DFT results

Calculations on tetragonal P42/nmc HfO2 (ε_xx = ε_yy = -1% referred to the polar phase's (011) plane, this phase's own lowest-energy orientation) with DFT-r2SCAN (remark: the same calculation in r2SCAN+rVV10 missed its lab check; the tetragonal cell is distorted, and is tetragonal only on average) yield a mean static permittivity (at fixed strain) of 25.6, a static permittivity normal to the film (at fixed strain, with its fourfold axis in the film's plane) of 25.6, a lowest principal static permittivity (at fixed strain) of 18.1, a middle principal static permittivity (at fixed strain) of 25.6 and a highest principal static permittivity (at fixed strain) of 33.0.

With DFT-r2SCAN, we obtain for tetragonal (P42/nmc) HfO2 co-doped with Al on 6.25% and Ce on 3.12% of the cation sites, with compensating vacancies on 1.56% of the O sites (fully relaxed, single Hf29Al2CeO63 SQS) (remark: the same calculation in r2SCAN+rVV10 missed its lab check; the tetragonal cell is distorted, and is tetragonal only on average) a mean static permittivity (at fixed strain) of 30.1, a lowest principal static permittivity (at fixed strain) of 20.3, a middle principal static permittivity (at fixed strain) of 33.1 and a highest principal static permittivity (at fixed strain) of 36.9.

Calculations on monoclinic (P21/c) HfO2 with Sc on 12.5% of the cation sites and compensating vacancies on 3.12% of the O sites (clamped to the polar phase's (001) plane at -2% biaxial strain, in its own lowest orientation, one quasi-random Hf28Sc4O62 cell) with DFT-r2SCAN (remark: not checked against measurements) yield a mean static permittivity (at fixed strain) of 16.4, a static permittivity normal to the film (at fixed strain, with its long axis along the film's normal and its twofold axis in the film's plane) of 14.9, a mean optical permittivity of 4.51, a lowest principal static permittivity (at fixed strain) of 14.2, a middle principal static permittivity (at fixed strain) of 17.3 and a highest principal static permittivity (at fixed strain) of 17.6.

Calculations on rocksalt MgO with 2 Mg replaced by Be in a supercell of 16 formula units (one quasi-random cell, stress-free, space group Cm, pseudocubic axes a ≤ b ≤ c, single domain at 0 K and fixed strain) with DFT-PBEsol (remark: the same calculation in r2SCAN+rVV10 missed its lab check; r2SCAN+rVV10 misses the rise in permittivity seen in real (Be,Mg)O films) yield a mean static permittivity of 10.3, a static permittivity along a of 10.1, a static permittivity along b of 10.1 and a static permittivity along c of 10.9.

Calculations on monoclinic (P21/c) HfO2 with Zr on 25% of the cation sites, with the dopants filling adjacent cation planes in turn, normal to the polar phase's a axis (stress-free, Hf24Zr8O64 cell) with DFT-r2SCAN yield a mean static permittivity (at fixed strain) of 18.2, a lowest principal static permittivity (at fixed strain) of 15.0, a middle principal static permittivity (at fixed strain) of 18.9 and a highest principal static permittivity (at fixed strain) of 20.8.

Calculations on Be-doped polar orthorhombic Hf0.5Zr0.5O2 (Pca2₁) with Be on 3.12% of cation sites and charge-compensating vacancies on 1.56% of O sites (fully relaxed, single Zr16Hf15BeO63 SQS) with DFT-r2SCAN yield a mean static permittivity (at fixed strain) of 23.3, a static permittivity along the long axis a (at fixed strain) of 19.9, a static permittivity along b (at fixed strain) of 25.1 and a static permittivity along the polar axis c (at fixed strain) of 24.9.

Calculations on perovskite CaTiO3 ((111) film at +2% biaxial strain, space group Pc, pseudocubic axes a ≤ b ≤ c, single domain at 0 K and fixed strain) with r2SCAN+rVV10 with PBEsol's Born charges and ε∞ (remark: this method missed its lab check; the cell is polar, so this may be a frozen ferroelectric's response; r2SCAN+rVV10 overestimates undoped CaTiO3's permittivity) yield a mean static permittivity of 205, a static permittivity normal to the film of 202, a static permittivity along a of 257, a static permittivity along b of 257 and a static permittivity along c of 100.

Calculations on polar orthorhombic (Pca21) Hf0.5Zr0.5O2 with La on 6.25% of the cation sites, Ce on 3.12% of the cation sites and compensating vacancies on 1.56% of the O sites (stress-free, one quasi-random Zr15Hf14La2CeO63 cell) with DFT (LDA) yield a mean static permittivity (at fixed strain) of 24.9, a static permittivity along the long axis a (at fixed strain) of 21.5, a static permittivity along b (at fixed strain) of 26.3 and a static permittivity along the polar axis c (at fixed strain) of 26.8.

With DFT-PBEsol, we obtain for Be-doped m-Hf0.5Zr0.5O2 (P21/c), 3.12 cat% Be, with 1.56% compensating O vacancies (epitaxially strained to the (111) plane of the polar phase at -2% biaxial strain, in its own lowest-energy orientation, single Zr16Hf15BeO63 SQS) (remark: not checked against measurements; the monoclinic phase is strongly distorted) a mean static permittivity (at fixed strain) of 22.6, a static permittivity normal to the film (at fixed strain, with its long axis at about 55° to the film's normal, its twofold axis at about 55° to the film's normal and the normal within its acute angle) of 22.8, a mean optical permittivity of 5.07, a lowest principal static permittivity (at fixed strain) of 17.1, a middle principal static permittivity (at fixed strain) of 22.2 and a highest principal static permittivity (at fixed strain) of 28.6.

With DFT-r2SCAN, we obtain for monoclinic ZrO2, space group P21/c (ε_xx = ε_yy = +1% referred to the polar phase's (011) plane, this phase's own lowest-energy orientation) (remark: not checked against measurements) a mean static permittivity (at fixed strain) of 21.8, a static permittivity normal to the film (at fixed strain, with its long axis in the film's plane and its twofold axis at about 45° to the film's normal) of 24.2, a mean optical permittivity of 4.91, a lowest principal static permittivity (at fixed strain) of 16.6, a middle principal static permittivity (at fixed strain) of 24.2 and a highest principal static permittivity (at fixed strain) of 24.7.

With DFT-r2SCAN, we obtain for tetragonal (P42/nmc) ZrO2 with Sr on 3.12% of the cation sites and compensating vacancies on 1.56% of the O sites (clamped to the polar phase's (001) plane at -1% biaxial strain, in its own lowest orientation, one quasi-random Zr31SrO63 cell) (remark: the same calculation in r2SCAN+rVV10 missed its lab check) a mean static permittivity (at fixed strain) of 56.2, a static permittivity normal to the film (at fixed strain, with its fourfold axis in the film's plane) of 78.5, a lowest principal static permittivity (at fixed strain) of 21.3, a middle principal static permittivity (at fixed strain) of 58.4 and a highest principal static permittivity (at fixed strain) of 88.7.

Calculations on Y-doped polar orthorhombic Hf0.5Zr0.5O2 (Pca2₁) with Y on 6.25% of cation sites and charge-compensating vacancies on 1.56% of O sites ((111) film, -1% biaxial strain, one Hf15Zr15Y2O63 SQS) with r2SCAN+rVV10 (remark: not checked against measurements) yield a mean static permittivity (at fixed strain) of 22.2, a static permittivity normal to the film (at fixed strain) of 22.5, a mean optical permittivity of 4.82, a static permittivity along the long axis a (at fixed strain) of 19.3, a static permittivity along b (at fixed strain) of 23.3 and a static permittivity along the polar axis c (at fixed strain) of 24.1.

Calculations on Sn-doped t-HfO2 (P42/nmc, 37.5% Sn on cation sites) (fully relaxed, single Hf20Sn12O64 SQS) with DFT-r2SCAN (remark: the same calculation in r2SCAN+rVV10 missed its lab check; the tetragonal cell is distorted, and is tetragonal only on average; linear only in small fields) yield a mean static permittivity (at fixed strain) of 31.3, a lowest principal static permittivity (at fixed strain) of 16.2, a middle principal static permittivity (at fixed strain) of 35.8 and a highest principal static permittivity (at fixed strain) of 42.0.

With DFT-HSE06, we obtain for lanthanum- and yttrium-doped Pca2_1 ZrO2 with the two dopants on 3.12% and 3.12% of the cation sites respectively and 1.56% of the O sites vacant for charge compensation (fully relaxed, single Zr30LaYO63 SQS) a mean static permittivity (at fixed strain) of 25.4, a static permittivity along the long axis a (at fixed strain) of 21.7, a static permittivity along b (at fixed strain) of 26.5 and a static permittivity along the polar axis c (at fixed strain) of 28.0.

Calculations on Ca-doped m-HfO2 (P21/c), 3.12 cat% Ca, with 1.56% compensating O vacancies (epitaxially strained to the (001) plane of the polar phase at +1% biaxial strain, in its own lowest-energy orientation, single Hf31CaO63 SQS) with r2SCAN+rVV10 (remark: not checked against measurements) yield a mean static permittivity (at fixed strain) of 17.7, a static permittivity normal to the film (at fixed strain, with its long axis along the film's normal and its twofold axis in the film's plane) of 14.9, a mean optical permittivity of 4.54, a lowest principal static permittivity (at fixed strain) of 14.6, a middle principal static permittivity (at fixed strain) of 19.1 and a highest principal static permittivity (at fixed strain) of 19.4.

With r2SCAN+rVV10, we obtain for P42/nmc tetragonal Hf0.25Zr0.75O2, Sc on 6.25% of cation sites, compensating O vacancies on 1.56% of O sites (fully relaxed, single Zr23Hf7Sc2O63 SQS) (remark: this method missed its lab check) a mean static permittivity (at fixed strain) of 45.6, a lowest principal static permittivity (at fixed strain) of 19.2, a middle principal static permittivity (at fixed strain) of 57.8 and a highest principal static permittivity (at fixed strain) of 59.9.

Calculations on BaTiO3 (perovskite, 8 f.u. cell, 7 Zr in place of Ti) (1 SQS cell, unstressed, sp. gr. P1, a_pc ≤ b_pc ≤ c_pc, monodomain, 0 K, const. strain) with DFT-PBEsol (remark: the same calculation in r2SCAN+rVV10 missed its lab check; a very soft mode makes the permittivity uncertain along one axis; functionals disagree on whether it's polar; the cell is polar, so this may be a frozen ferroelectric's response) yield a mean static permittivity of 148, a static permittivity along a of 167, a static permittivity along b of 136 and a static permittivity along c of 140.

With DFT-r2SCAN, we obtain for Ce-doped t-Hf0.5Zr0.5O2 (P42/nmc, 6.25% Ce on cation sites) (epitaxially strained to the (111) plane of the polar phase at -2% biaxial strain, in its own lowest-energy orientation, single Hf15Zr15Ce2O64 SQS) (remark: the same calculation in r2SCAN+rVV10 missed its lab check; the tetragonal cell is distorted, and is tetragonal only on average) a mean static permittivity (at fixed strain) of 26.8, a static permittivity normal to the film (at fixed strain, with its fourfold axis at about 55° to the film's normal) of 24.4, a lowest principal static permittivity (at fixed strain) of 17.2, a middle principal static permittivity (at fixed strain) of 29.2 and a highest principal static permittivity (at fixed strain) of 34.1.

With r2SCAN+rVV10, we obtain for Cd-doped m-ZrO2 (P21/c), 9.38 cat% Cd, with 4.69% compensating O vacancies (fully relaxed, single Zr29Cd3O61 SQS) a mean static permittivity (at fixed strain) of 19.9, a lowest principal static permittivity (at fixed strain) of 17.4, a middle principal static permittivity (at fixed strain) of 20.4 and a highest principal static permittivity (at fixed strain) of 21.9.

Calculations on aluminum-doped TiO2 anatase with interstitial hydrogen (1 Al in place of Ti and 1 H_int in 16 formula units) (lowest-energy arrangement identified, zero stress, space group P1, ideal anatase setting with a ≤ b, monodomain, clamped (constant-strain) response at 0 K) with DFT-PBEsol (remark: the same calculation in r2SCAN+rVV10 missed its lab check) yield a mean static permittivity of 46.5, a static permittivity along a of 55.5, a static permittivity along b of 57.0 and a static permittivity along c of 27.0.

With r2SCAN+rVV10, we obtain for In-doped polar orthorhombic Hf0.5Zr0.5O2 (Pca2₁) with In on 18.8% of cation sites and charge-compensating vacancies on 4.69% of O sites (fully relaxed, single Hf13Zr13In6O61 SQS) (remark: the polar phase is strongly distorted; a more distorted form of the stress-free polar phase is lower) a mean static permittivity (at fixed strain) of 25.4, a static permittivity along the long axis a (at fixed strain) of 22.5, a static permittivity along b (at fixed strain) of 25.4 and a static permittivity along the polar axis c (at fixed strain) of 28.3.

With DFT (LDA), we obtain for HfO2:(Lu,Nb) in the polar Pca2₁ phase, on 3.12% and 3.12% of cation sites respectively (fully relaxed, single Hf30LuNbO64 SQS) a mean static permittivity (at fixed strain) of 21.5, a static permittivity along the long axis a (at fixed strain) of 19.4, a static permittivity along b (at fixed strain) of 23.9 and a static permittivity along the polar axis c (at fixed strain) of 21.2.

With DFT-HSE06, we obtain for C-doped t-HfO2 (P42/nmc, 6.25% C on cation sites) (fully relaxed, single Hf30C2O64 SQS) (remark: the same calculation in r2SCAN+rVV10 missed its lab check; the tetragonal cell is distorted, and is tetragonal only on average; the cell is held, and may deform if free) a mean static permittivity (at fixed strain) of 29.3, a lowest principal static permittivity (at fixed strain) of 21.4, a middle principal static permittivity (at fixed strain) of 31.6 and a highest principal static permittivity (at fixed strain) of 34.9.

With DFT (LDA), we obtain for monoclinic (P21/c) ZrO2 with Sr on 6.25% of the cation sites and compensating vacancies on 3.12% of the O sites, with the dopants filling adjacent cation planes in turn, normal to the polar phase's b axis (stress-free, Zr30Sr2O62 cell) a mean static permittivity (at fixed strain) of 19.5, a lowest principal static permittivity (at fixed strain) of 16.2, a middle principal static permittivity (at fixed strain) of 20.6 and a highest principal static permittivity (at fixed strain) of 21.6.

Calculations on LaScO3 in its perovskite form (biaxially strained (001) film, ε = 0%, Pnma structure, a_pc ≤ b_pc, single domain, clamped (constant strain), T = 0 K) with DFT (LDA) (remark: not checked against measurements) yield a mean static permittivity of 29.9, a static permittivity normal to the film of 29.4, a static permittivity along a of 29.2, a static permittivity along b of 31.2 and a static permittivity along c of 29.4.

Calculations on perovskite SrSnO3 ((001) film at 0% biaxial strain, space group Pnma, pseudocubic axes a ≤ b, single domain at 0 K and fixed strain) with r2SCAN+rVV10 with PBEsol's Born charges and ε∞ (remark: not checked against measurements) yield a mean static permittivity of 16.0, a static permittivity normal to the film of 15.9, a static permittivity along a of 15.9, a static permittivity along b of 16.4 and a static permittivity along c of 15.9.

Calculations on P42/nmc tetragonal HfO2, Y on 12.5% of cation sites, compensating O vacancies on 3.12% of O sites (epitaxially strained to the (111) plane of the polar phase at 0% biaxial strain, in its own lowest-energy orientation, single Hf28Y4O62 SQS) with DFT-r2SCAN (remark: the same calculation in r2SCAN+rVV10 missed its lab check; the tetragonal cell is distorted, and is tetragonal only on average) yield a mean static permittivity (at fixed strain) of 32.0, a static permittivity normal to the film (at fixed strain, with its fourfold axis at about 55° to the film's normal) of 26.9, a lowest principal static permittivity (at fixed strain) of 26.4, a middle principal static permittivity (at fixed strain) of 28.4 and a highest principal static permittivity (at fixed strain) of 41.3.

With DFT-PBEsol, we obtain for polar orthorhombic (Pca21) Hf0.5Zr0.5O2 ((101) film at 0% biaxial strain, one quasi-random Hf16Zr16O64 cell) (remark: not checked against measurements) a mean static permittivity (at fixed strain) of 24.2, a static permittivity normal to the film (at fixed strain) of 23.0, a mean optical permittivity of 5.33, a static permittivity along the long axis a (at fixed strain) of 21.2, a static permittivity along b (at fixed strain) of 26.8 and a static permittivity along the polar axis c (at fixed strain) of 24.6.

Calculations on tetragonal (P42/nmc) ZrO2 with Ba on 6.25% of the cation sites and compensating vacancies on 3.12% of the O sites (clamped to the polar phase's (001) plane at -2% biaxial strain, in its own lowest orientation, one quasi-random Zr30Ba2O62 cell) with DFT-PBEsol (remark: the same calculation in r2SCAN+rVV10 missed its lab check; the tetragonal cell is distorted, and is tetragonal only on average) yield a mean static permittivity (at fixed strain) of 38.2, a static permittivity normal to the film (at fixed strain, with its fourfold axis along the film's normal) of 27.3, a lowest principal static permittivity (at fixed strain) of 26.9, a middle principal static permittivity (at fixed strain) of 41.0 and a highest principal static permittivity (at fixed strain) of 46.7.

With r2SCAN+rVV10, we obtain for ZrO2:(In,Ta) in the polar Pca2₁ phase, on 6.25% and 6.25% of cation sites respectively (fully relaxed, single Zr28In2Ta2O64 SQS) a mean static permittivity (at fixed strain) of 25.0, a static permittivity along the long axis a (at fixed strain) of 21.4, a static permittivity along b (at fixed strain) of 26.9 and a static permittivity along the polar axis c (at fixed strain) of 26.7.

With DFT-PBEsol, we obtain for Ca-doped polar orthorhombic Hf0.5Zr0.5O2 (Pca2₁) with Ca on 6.25% of cation sites and charge-compensating vacancies on 3.12% of O sites ((111) film, 0% biaxial strain, one Hf15Zr15Ca2O62 SQS) (remark: not checked against measurements) a mean static permittivity (at fixed strain) of 24.1, a static permittivity normal to the film (at fixed strain) of 24.5, a mean optical permittivity of 5.17, a static permittivity along the long axis a (at fixed strain) of 21.1, a static permittivity along b (at fixed strain) of 25.1 and a static permittivity along the polar axis c (at fixed strain) of 26.1.

Calculations on Ti-alloyed polar Pca2₁ HfO2 with Ti on 12.5% of cation sites ((001) film, +2% biaxial strain, one Hf28Ti4O64 SQS) with DFT (LDA) (remark: not checked against measurements) yield a mean static permittivity (at fixed strain) of 28.5, a static permittivity normal to the film (at fixed strain) of 29.1, a mean optical permittivity of 5.44, a static permittivity along the long axis a (at fixed strain) of 23.2, a static permittivity along b (at fixed strain) of 33.3 and a static permittivity along the polar axis c (at fixed strain) of 29.1.